First-principles data

Q: What does r2SCAN+rVV10 give for the reaction O-WF5* + H2O + H2O → O-WF4(OH)* + HF + H2O (co-reactant's ligand exchange; following O-H* + WF6 → O-WF5* + HF; the grafted W is bonded to one O of the surface) on SiO<sub>2</sub>(101) surface (α-cristobalite) bearing 4.9 OH/nm² as single silanols (1.63 nm² surface cell) (remark: not checked against measurements)?
A: The co-adsorption energy of both molecules before reaction (negative if bound) is -1.41 eV, the reaction energy (from the separated reactants to the separated products) is 0.07 eV, the reaction energy (from the separated reactants to the separated products, at the best site found) is -0.03 eV, the reaction energy (from the separated reactants to the adsorbed products, before desorption) is -1.37 eV and the desorption energy of both gaseous products is 1.44 eV.